Relaxed structures from a DFT study of an O vacancy near the interface of amorphous SiO2 on β-Ga2O3(-201)

They can include metastable forms and reference structures, such as a clean host or a free molecule. Learned potentials proposed many of the starting structures, and made any amorphous part.

A periodic cell (Ga60O155Si33, charge -1, net moment 1 μB), relaxed in HSE06:
248
Lattice="10.5862 0 0 0.3246 10.5813 0 0 0 27.0751" pbc="T T T"
Ga 4.167 6.852 0.4
Ga 8.07 0.506 0.489
Ga 6.318 9.007 0.507
Ga 10.3 2.868 0.719
Ga 1.768 4.784 0.742
O 9.831 1.08 0.891
O 3.53 5.177 0.851
O 8.905 6.343 0.976
O 1.47 3.03 1.131
O 5.866 7.261 1.095
O 2.135 0.312 1.216
O 8.053 9.37 1.168
O 0.301 8.905 1.322
O 6.984 1.609 1.444
O 6.287 4.401 1.419
O 3.071 8.017 1.412
O 4.143 2.363 1.518
O 5.212 10.093 1.561
O 9.106 3.811 1.66
O 0.838 6.008 1.732
Ga 6.576 6.007 2.237
Ga 0.151 0.019 2.341
Ga 5.348 1.174 2.342
Ga 7.45 3.198 2.291
Ga 4.553 4.059 2.256
Ga 2.488 2.067 2.416
Ga 1.451 7.627 2.405
Ga 3.631 9.59 2.436
Ga 9.675 5.532 2.515
Ga 8.543 8.634 2.873
O 0.773 1.545 3.304
O 2.954 3.695 3.401
O 7.925 5.465 3.442
O 5.079 5.676 3.361
O 9.918 7.364 3.444
O 1.731 9.341 3.381
O 9.524 10.167 3.422
O 3.478 0.744 3.482
O 5.793 2.928 3.477
O 8.509 2.375 3.735
O 4.624 8.56 3.73
O 6.306 0.231 3.759
O 10.701 4.446 3.755
O 2.33 6.59 3.781
Ga 7.982 0.724 4.245
Ga 10.242 2.73 4.19
Ga 1.842 4.875 4.216
Ga 4.073 6.904 4.241
Ga 6.372 9.006 4.168
Ga 3.447 0.934 5.314
Ga 5.608 3.097 5.281
Ga 7.77 5.248 5.283
Ga 9.954 7.314 5.31
Ga 1.562 9.428 5.254
O 5.091 1.455 5.94
O 7.287 3.586 5.897
O 9.455 5.651 5.907
O 1.043 7.774 5.872
O 3.227 9.857 5.884
O 0.087 0.036 6.072
O 7.906 0.748 6.115
O 2.286 2.138 6.108
O 10.117 2.821 6.081
O 4.454 4.268 6.101
O 1.694 4.926 6.097
O 6.598 6.421 6.055
O 3.868 7.029 6.102
O 8.791 8.509 6.088
O 6.051 9.191 6.08
Ga 6.111 0.357 7.122
Ga 0.722 1.57 7.088
Ga 8.31 2.48 7.099
Ga 2.911 3.677 7.109
Ga 10.523 4.551 7.1
Ga 5.066 5.805 7.1
Ga 2.107 6.677 7.081
Ga 7.209 7.954 7.092
Ga 4.279 8.811 7.09
Ga 9.419 10.055 7.071
O 9.517 1.243 8.111
O 3.281 5.425 8.126
O 0.544 6.096 8.123
O 5.458 7.561 8.101
O 2.713 8.21 8.11
O 7.631 9.698 8.112
O 4.874 10.363 8.139
O 6.789 1.892 8.201
O 1.113 3.33 8.166
O 8.965 3.966 8.184
O 6.097 4.742 8.348
O 8.245 6.842 8.324
O 10.431 8.977 8.307
O 1.711 0.51 8.363
O 3.919 2.64 8.412
Ga 9.947 7.292 8.822
Ga 7.782 5.166 8.901
Ga 1.549 9.397 8.864
Ga 3.397 0.958 8.973
Ga 5.607 3.077 8.97
Ga 9.358 1.347 9.936
Ga 5.274 7.689 9.948
Ga 0.962 3.431 10.03
Ga 3.135 5.533 9.968
Ga 7.428 9.838 9.959
O 6.985 8.115 10.439
O 9.144 10.272 10.447
O 4.817 5.994 10.488
O 0.412 1.791 10.61
O 2.627 3.9 10.633
O 9.83 7.311 10.688
O 4.198 8.925 10.705
O 1.332 9.424 10.708
O 3.157 1.156 10.798
O 5.619 3.25 10.837
O 7.668 5.207 10.788
O 2.046 6.774 10.783
O 5.986 0.372 10.855
O 10.372 4.581 10.943
O 8.32 2.302 11.271
Ga 7.986 7.041 11.603
Ga 10.23 9.175 11.606
Ga 0.506 6.19 11.682
Ga 2.708 8.38 11.749
Ga 5.738 4.936 11.796
Ga 1.497 0.704 11.906
Ga 6.418 1.859 11.994
Ga 3.547 2.801 12.008
Ga 8.781 4.144 11.976
Ga 4.671 10.461 11.964
O 8.664 8.639 12.479
O 6.375 6.472 12.646
O 10.39 0.172 12.65
O 2.947 10.013 12.697
O 4.759 1.597 12.799
O 4.203 4.422 12.839
O 0.69 7.854 12.841
Ga 9.126 1.412 12.897
O 1.935 2.313 12.936
O 1.413 5.17 13.031
O 8.955 5.942 12.952
O 3.649 7.294 13.027
O 6.962 3.673 13.185
O 5.698 9.38 13.202
O 7.493 0.746 13.349
O 9.684 3.104 13.345
Ga 7.479 9.516 13.521
Ga 3.096 5.683 13.569
Ga 0.838 3.541 13.725
Ga 5.388 7.64 13.726
Si 8.386 6.569 14.412
Si 0.532 7.873 14.466
O 7.376 7.854 14.532
Si 6.961 3.861 14.831
O 9.755 7.206 15.045
O 0.829 9.374 14.953
O 1.642 6.868 15.082
O 7.764 5.251 15.163
O 0.737 4.182 15.444
O 4.828 7.243 15.415
O 7.625 2.547 15.534
O 5.475 3.96 15.517
O 9.223 0.384 15.641
O 3.128 5.153 15.649
Si 1.49 5.491 15.942
Si 0.453 10.436 16.099
O 1.113 1.139 16.303
Si 8.067 1.263 16.396
Si 4.153 4.093 16.412
O 3.2 2.795 16.452
Si 4.837 8.034 16.773
O 3.888 9.373 16.845
O 6.819 0.355 16.905
O 6.356 8.487 17.171
Si 2.079 2.001 17.306
O 0.934 5.912 17.375
O 0.484 9.551 17.437
O 8.858 1.715 17.721
O 4.454 4.58 17.935
O 4.221 7.148 18.004
Si 6.716 9.803 18.018
O 2.978 1.044 18.219
O 8.019 4.125 18.165
O 1.252 2.931 18.348
Si 3.776 10.105 18.295
Si 10.731 6.256 18.742
O 9.11 6.394 18.676
Si 4.837 5.909 18.816
O 6.437 6.133 18.803
O 5.326 10.139 18.838
Si 8.386 2.722 18.867
Si 0.964 9.196 18.935
O 7.956 9.544 19.038
Si 7.856 5.452 19.077
O 2.552 9.426 19.139
O 0.706 7.649 19.281
O 7.028 2.179 19.572
Si 0.567 3.443 19.734
O 0.505 5.055 19.739
O 9.655 2.847 19.85
O 10.524 10.087 19.831
O 4.28 5.889 20.335
Si 8.98 9.801 20.277
O 7.85 4.953 20.61
O 8.106 0.462 21.123
Si 6.923 1.541 21.07
O 1.322 3.057 21.08
O 5.487 0.85 21.317
O 9.069 8.573 21.323
O 3.304 10.268 21.7
Si 4.365 5.556 21.941
Si 7.271 4.338 21.996
O 3.508 2.296 22.074
O 7.311 2.724 22.086
O 5.704 4.68 22.14
Si 4.101 0.817 22.152
Si 2.3 3.316 22.333
O 2.995 4.774 22.326
O 0.868 8.797 22.496
Si 9.818 8.662 22.769
Si 2.148 9.772 22.795
O 4.508 6.805 22.954
O 8.254 4.923 23.112
O 1.188 0.584 23.268
O 9.344 7.324 23.535
O 9.29 9.981 23.558
O 4.441 0.571 23.708
O 1.479 3.061 23.726
O 3.038 9.161 23.985
Si 8.3 6.203 24.096
O 6.774 6.651 24.255
Si 0.954 1.678 24.415
Si 5.262 7.189 24.373
O 5.538 8.793 24.429
Si 4.377 9.87 24.599
O 9.976 1.53 24.808
Si 9.015 0.194 24.975
O 8.806 5.714 25.516
O 4.405 6.772 25.656
O 7.717 0.696 25.757
O 1.763 1.382 25.79
O 9.879 9.626 25.997
O 4.095 10.353 26.112
O 1.772 9.367 26.287
O 0.234 7.198 26.359
Si 2.283 0.109 26.679
O 0.162 4.591 26.736
Si 9.796 5.972 26.75
Si 0.378 8.745 26.773

A periodic cell (Ga60O155Si33, charge -2), relaxed in HSE06:
248
Lattice="10.5862 0 0 0.3246 10.5813 0 0 0 27.0751" pbc="T T T"
Ga 6.384 8.974 0.212
Ga 4.236 6.872 0.407
Ga 8.061 0.46 0.5
Ga 10.317 2.85 0.736
Ga 1.791 4.792 0.742
O 9.84 1.068 0.899
O 3.552 5.192 0.856
O 8.927 6.315 0.966
O 1.486 3.038 1.136
O 2.139 0.323 1.21
O 5.88 7.247 1.173
O 8.139 9.346 1.195
O 0.326 8.9 1.319
O 6.295 4.382 1.435
O 3.089 8.015 1.419
O 7.012 1.602 1.459
O 4.153 2.358 1.523
O 5.25 10.073 1.569
O 9.131 3.795 1.686
O 0.86 6.003 1.751
Ga 0.148 0.011 2.348
Ga 5.367 1.135 2.296
Ga 7.46 3.191 2.301
Ga 4.562 4.045 2.267
Ga 6.564 5.99 2.265
Ga 2.497 2.051 2.414
Ga 1.482 7.634 2.393
Ga 3.694 9.578 2.405
Ga 9.684 5.535 2.512
Ga 8.54 8.65 2.867
O 0.768 1.551 3.304
O 2.955 3.686 3.411
O 5.088 5.634 3.426
O 9.9 7.357 3.447
O 1.722 9.338 3.385
O 3.453 0.738 3.495
O 5.798 2.926 3.486
O 7.932 5.45 3.451
O 9.548 10.165 3.476
O 6.293 0.255 3.796
O 8.503 2.384 3.767
O 10.698 4.458 3.78
O 2.332 6.597 3.8
O 4.612 8.567 3.773
Ga 6.379 9.009 4.127
Ga 7.98 0.721 4.244
Ga 10.242 2.734 4.183
Ga 1.847 4.877 4.207
Ga 4.081 6.899 4.241
Ga 1.564 9.425 5.241
Ga 3.448 0.93 5.309
Ga 5.606 3.092 5.276
Ga 7.771 5.239 5.282
Ga 9.952 7.311 5.3
O 7.278 3.59 5.924
O 9.448 5.656 5.93
O 1.035 7.779 5.89
O 3.213 9.866 5.915
O 5.078 1.464 5.972
O 0.097 0.028 6.092
O 7.907 0.747 6.127
O 2.291 2.135 6.124
O 10.119 2.821 6.088
O 4.459 4.259 6.122
O 1.697 4.926 6.102
O 6.606 6.411 6.075
O 3.87 7.026 6.113
O 8.803 8.498 6.115
O 6.05 9.193 6.089
Ga 6.113 0.346 7.112
Ga 0.726 1.567 7.085
Ga 8.312 2.475 7.096
Ga 2.912 3.675 7.107
Ga 10.527 4.55 7.094
Ga 5.068 5.802 7.099
Ga 2.109 6.677 7.075
Ga 7.208 7.955 7.083
Ga 4.286 8.808 7.08
Ga 9.424 10.053 7.067
O 9.522 1.243 8.115
O 3.279 5.423 8.132
O 0.548 6.092 8.136
O 5.46 7.558 8.108
O 2.719 8.204 8.125
O 7.634 9.697 8.12
O 6.797 1.884 8.22
O 1.113 3.332 8.173
O 8.97 3.96 8.199
O 4.882 10.356 8.16
O 8.236 6.848 8.347
O 10.425 8.986 8.332
O 1.705 0.518 8.385
O 3.912 2.646 8.433
O 6.089 4.745 8.37
Ga 9.945 7.292 8.81
Ga 7.783 5.163 8.893
Ga 1.553 9.396 8.857
Ga 3.4 0.956 8.969
Ga 5.609 3.07 8.965
Ga 9.353 1.353 9.929
Ga 5.27 7.697 9.942
Ga 0.958 3.433 10.026
Ga 3.132 5.537 9.963
Ga 7.42 9.847 9.954
O 4.807 6.007 10.502
O 6.974 8.129 10.46
O 9.131 10.287 10.469
O 0.399 1.801 10.627
O 2.618 3.909 10.646
O 9.827 7.314 10.688
O 4.199 8.929 10.718
O 1.332 9.429 10.711
O 3.156 1.159 10.803
O 5.61 3.249 10.841
O 7.662 5.208 10.791
O 2.048 6.775 10.794
O 5.983 0.373 10.87
O 10.37 4.583 10.949
O 8.314 2.308 11.272
Ga 7.988 7.042 11.595
Ga 10.228 9.178 11.599
Ga 0.502 6.194 11.677
Ga 2.705 8.385 11.749
Ga 5.738 4.94 11.784
Ga 1.495 0.704 11.901
Ga 6.413 1.864 11.997
Ga 3.548 2.8 11.998
Ga 8.779 4.146 11.972
Ga 4.668 10.464 11.966
O 8.671 8.634 12.489
O 10.391 0.17 12.657
O 6.377 6.467 12.655
O 2.944 10.016 12.704
O 4.755 1.599 12.808
O 4.207 4.421 12.839
O 0.687 7.852 12.842
Ga 9.125 1.412 12.879
O 1.937 2.314 12.941
O 1.405 5.175 13.036
O 8.952 5.941 12.952
O 3.644 7.3 13.035
O 6.959 3.668 13.188
O 5.694 9.384 13.214
O 9.679 3.103 13.345
O 7.495 0.748 13.354
Ga 3.094 5.68 13.547
Ga 7.478 9.518 13.513
Ga 0.835 3.54 13.717
Ga 5.387 7.64 13.722
Si 8.378 6.569 14.407
Si 0.524 7.87 14.464
O 7.373 7.857 14.535
Si 6.956 3.86 14.828
O 0.818 9.372 14.95
O 9.749 7.199 15.045
O 1.636 6.873 15.089
O 7.755 5.251 15.162
O 0.734 4.179 15.439
O 4.829 7.241 15.413
O 7.62 2.547 15.538
O 5.469 3.953 15.515
O 9.21 0.375 15.65
O 3.123 5.151 15.645
Si 1.487 5.489 15.935
Si 0.443 10.431 16.096
O 1.101 1.135 16.301
Si 8.055 1.26 16.396
Si 4.144 4.09 16.406
O 3.191 2.792 16.452
Si 4.832 8.033 16.768
O 3.883 9.373 16.841
O 6.802 0.357 16.902
O 6.349 8.487 17.173
Si 2.067 1.998 17.302
O 0.931 5.905 17.371
O 0.483 9.541 17.431
O 8.839 1.707 17.726
O 4.449 4.577 17.927
O 4.213 7.146 17.996
Si 6.707 9.805 18.018
O 2.965 1.039 18.214
O 8.009 4.121 18.154
O 1.238 2.926 18.344
Si 3.768 10.102 18.292
Si 10.724 6.251 18.734
O 9.103 6.391 18.662
Si 4.832 5.907 18.807
O 6.433 6.133 18.785
O 5.316 10.14 18.836
Si 8.366 2.721 18.866
Si 0.957 9.189 18.932
O 7.949 9.547 19.035
Si 7.848 5.45 19.067
O 2.546 9.417 19.132
O 0.698 7.643 19.276
O 7.006 2.189 19.574
Si 0.551 3.438 19.731
O 0.492 5.05 19.733
O 9.637 2.847 19.843
O 10.519 10.085 19.82
O 4.28 5.887 20.321
Si 8.976 9.805 20.274
O 7.843 4.951 20.597
O 8.114 0.48 21.104
Si 6.92 1.546 21.075
O 1.295 3.05 21.078
O 5.495 0.837 21.326
O 9.057 8.584 21.322
O 3.304 10.258 21.686
Si 4.361 5.546 21.929
O 3.505 2.292 22.006
Si 7.27 4.343 21.993
Si 4.093 0.813 22.142
O 7.319 2.729 22.085
O 5.698 4.664 22.117
Si 2.3 3.305 22.313
O 2.986 4.764 22.289
O 0.852 8.818 22.483
Si 9.804 8.684 22.776
Si 2.138 9.785 22.788
O 4.496 6.782 22.942
O 8.252 4.943 23.097
O 1.193 0.613 23.229
O 9.339 7.339 23.531
O 9.275 10.006 23.55
O 4.398 0.609 23.705
O 1.508 3.067 23.718
O 3.005 9.184 23.989
Si 8.296 6.217 24.098
O 6.769 6.66 24.235
O 5.5 8.809 24.267
Si 0.964 1.686 24.403
Si 5.257 7.207 24.356
Si 4.367 9.882 24.585
O 9.984 1.553 24.766
Si 9.026 0.221 24.975
O 8.819 5.708 25.501
O 4.405 6.792 25.639
O 7.758 0.759 25.767
O 1.752 1.381 25.782
O 9.912 9.64 25.965
O 4.089 10.377 26.089
O 1.787 9.361 26.293
O 0.235 7.203 26.351
Si 2.285 0.112 26.677
O 0.184 4.593 26.732
Si 9.811 5.966 26.741
Si 0.385 8.75 26.772

A periodic cell (Ga60O156Si33), relaxed in r2SCAN:
249
Lattice="10.5862 0 0 0.3246 10.5813 0 0 0 27.0751" pbc="T T T"
Ga 2.194 4.178 0.034
Ga 7.836 0.614 0.332
Ga 3.919 6.838 0.267
O 9.636 0.911 0.926
O 3.409 5.159 0.885
O 5.575 7.271 0.9
O 7.84 9.466 0.917
O 0.296 6.02 1.038
O 1.317 3.066 1.104
O 2.073 0.455 1.18
O 2.778 8.031 1.232
O 10.694 8.854 1.169
Ga 6.177 8.896 1.327
O 6.805 1.695 1.371
O 3.982 2.478 1.417
Ga 10.198 2.576 1.379
O 8.947 3.844 1.38
O 6.149 4.508 1.391
O 8.271 6.723 1.448
O 4.95 10.181 1.53
Ga 6.559 6.168 2.171
Ga 1.184 7.459 2.165
Ga 5.188 1.278 2.285
Ga 7.294 3.32 2.266
Ga 4.467 4.171 2.269
Ga 9.412 5.482 2.301
Ga 8.712 8.367 2.282
Ga 3.302 9.651 2.337
Ga 2.388 2.131 2.41
Ga 10.812 10.497 2.359
O 0.446 1.675 3.068
O 6.911 8.117 3.079
O 4.977 5.758 3.311
O 10.03 7.246 3.3
O 1.533 9.405 3.282
O 9.297 9.931 3.32
O 5.627 2.917 3.428
O 2.872 3.667 3.447
O 7.787 5.103 3.435
O 3.284 0.809 3.47
O 10.565 4.399 3.516
O 2.122 6.48 3.488
O 8.397 2.252 3.567
O 4.237 8.611 3.643
O 6.139 0.207 3.653
Ga 7.849 0.595 4.141
Ga 1.665 4.818 4.146
Ga 3.828 6.888 4.121
Ga 10.009 2.79 4.236
Ga 5.897 9.146 4.236
Ga 5.482 3.074 5.246
Ga 9.865 7.301 5.18
Ga 1.45 9.438 5.186
Ga 3.292 0.971 5.307
Ga 7.658 5.196 5.258
O 9.368 5.638 5.812
O 0.958 7.764 5.753
O 3.104 9.87 5.847
O 4.974 1.419 5.888
O 7.175 3.519 5.855
O 10.541 0.068 5.957
O 7.779 0.714 6.023
O 4.33 4.254 6.05
O 1.548 4.933 6.015
O 6.491 6.398 6
O 3.71 7.015 5.993
O 8.66 8.479 5.951
O 2.118 2.168 6.054
O 9.973 2.847 6.062
O 5.881 9.176 6.064
Ga 4.943 5.799 7.029
Ga 1.983 6.678 7.016
Ga 7.112 7.915 7.03
Ga 9.294 10.029 6.969
Ga 5.989 0.36 7.118
Ga 0.589 1.571 7.074
Ga 8.176 2.463 7.087
Ga 2.78 3.69 7.074
Ga 10.391 4.578 7.089
Ga 4.131 8.81 7.086
O 5.33 7.542 8.037
O 7.524 9.669 8.034
O 9.405 1.239 8.056
O 0.997 3.345 8.126
O 8.841 3.969 8.146
O 3.163 5.428 8.064
O 0.437 6.111 8.071
O 2.583 8.201 8.059
O 4.756 10.354 8.114
O 6.67 1.87 8.177
O 10.328 8.969 8.195
O 1.605 0.503 8.299
O 3.812 2.629 8.345
O 5.987 4.731 8.288
O 8.15 6.826 8.256
Ga 9.839 7.302 8.787
Ga 1.427 9.398 8.824
Ga 3.283 0.959 8.95
Ga 5.488 3.081 8.947
Ga 7.661 5.168 8.886
Ga 9.275 1.353 9.908
Ga 3.045 5.541 9.926
Ga 5.187 7.681 9.906
Ga 7.357 9.822 9.912
Ga 0.878 3.443 10.012
O 4.738 5.981 10.438
O 6.912 8.093 10.363
O 9.084 10.254 10.36
O 0.344 1.784 10.553
O 2.562 3.894 10.579
O 9.751 7.327 10.645
O 1.957 6.783 10.736
O 4.115 8.927 10.654
O 1.25 9.437 10.659
O 5.921 0.367 10.806
O 3.084 1.159 10.765
O 5.535 3.25 10.812
O 7.577 5.211 10.766
O 10.278 4.591 10.899
O 8.251 2.296 11.252
Ga 7.901 7.055 11.582
Ga 10.155 9.185 11.57
Ga 0.417 6.195 11.662
Ga 2.63 8.376 11.72
Ga 5.665 4.948 11.774
Ga 1.429 0.71 11.875
Ga 4.609 10.454 11.932
Ga 6.368 1.847 11.959
Ga 3.493 2.809 11.979
Ga 8.701 4.149 11.975
O 8.578 8.669 12.419
O 10.322 0.172 12.619
O 6.305 6.487 12.615
O 2.879 10.012 12.662
O 4.705 1.593 12.765
O 4.14 4.428 12.824
O 0.657 7.882 12.801
Ga 9.076 1.423 12.921
O 1.877 2.314 12.897
O 8.932 5.98 12.91
O 1.36 5.165 12.972
O 3.603 7.304 12.997
O 6.963 3.698 13.167
O 5.643 9.383 13.171
O 7.433 0.761 13.347
O 9.646 3.117 13.332
Ga 7.424 9.529 13.519
Ga 3.029 5.701 13.556
Ga 0.806 3.55 13.718
Ga 5.333 7.648 13.722
Si 8.398 6.603 14.399
Si 0.548 7.9 14.439
O 7.354 7.864 14.505
Si 7.004 3.886 14.825
O 0.881 9.387 14.942
O 1.645 6.846 15.013
O 9.759 7.261 15.017
O 7.819 5.271 15.148
O 0.764 4.192 15.436
O 4.833 7.273 15.431
O 7.68 2.582 15.546
O 5.523 4.027 15.496
O 9.303 0.433 15.641
O 3.155 5.194 15.688
Si 1.514 5.503 15.95
Si 0.535 10.461 16.096
O 1.215 1.156 16.264
Si 8.158 1.312 16.427
O 3.307 2.808 16.392
Si 4.214 4.14 16.418
Si 4.907 8.051 16.802
O 6.919 0.395 16.944
O 3.951 9.385 16.89
O 6.436 8.517 17.16
Si 2.186 2.027 17.256
O 0.944 5.973 17.359
O 0.595 9.59 17.449
O 8.981 1.765 17.735
O 4.542 4.598 17.951
Si 6.81 9.819 18.033
O 4.357 7.158 18.061
O 3.084 1.098 18.201
O 1.366 3.007 18.26
O 8.307 4.203 18.28
Si 3.873 10.156 18.325
Si 0.254 6.314 18.786
O 9.225 6.521 18.805
Si 8.6 2.76 18.93
Si 4.972 5.905 18.861
O 6.579 6.091 18.865
O 5.426 10.172 18.863
Si 1.072 9.245 18.959
O 8.051 9.524 19.044
Si 8.028 5.505 19.206
O 2.651 9.514 19.198
O 0.884 7.685 19.305
O 7.211 2.292 19.633
Si 0.776 3.471 19.706
O 0.635 5.081 19.745
O 10.602 10.107 19.85
O 9.892 2.806 19.908
Si 9.06 9.797 20.293
O 4.457 5.892 20.402
O 8.065 5.039 20.76
O 1.715 3.089 20.944
O 8.152 0.454 21.124
Si 7.06 1.625 21.114
O 5.565 1.037 21.321
O 9.174 8.573 21.353
O 3.391 10.345 21.782
Si 4.583 5.574 22.012
Si 7.485 4.378 22.134
O 7.56 2.754 22.162
O 5.893 4.649 22.215
Si 4.251 0.829 22.253
Si 2.458 3.376 22.353
O 3.196 4.818 22.411
O 3.63 2.29 22.464
O 0.946 8.876 22.588
Si 9.883 8.724 22.815
Si 2.259 9.81 22.891
O 4.843 6.826 23.02
O 8.385 4.978 23.331
O 1.382 0.616 23.478
O 9.352 10.113 23.484
O 1.393 3.177 23.581
O 4.779 0.324 23.692
O 9.368 7.439 23.664
O 3.175 9.103 24.023
Si 1.008 1.846 24.427
Si 8.482 6.24 24.356
Si 5.386 7.068 24.569
O 6.935 6.573 24.688
Si 4.485 9.81 24.695
Si 9.013 0.303 24.909
O 10.06 1.58 24.862
O 5.567 8.657 24.926
O 7.681 0.864 25.605
O 4.286 6.485 25.587
O 9.271 5.839 25.726
O 1.925 1.829 25.817
O 1.119 4.878 25.887
O 9.704 9.637 25.914
O 0.693 7.497 26.043
O 4.076 10.537 26.089
O 1.598 9.893 26.154
Si 10.717 6.029 26.436
Si 2.307 0.438 26.635
Si 0.383 8.966 26.603
